Simulation summary

Crystal	Symmetry	Case	Method	Formation energy with Fermi level at valence band top (charge 0) [eV]
ZnSnSbAs	Cc	As on Sb's site, in the growth that favours it most	r²SCAN+rVV10 with HSE06 band edges	0.03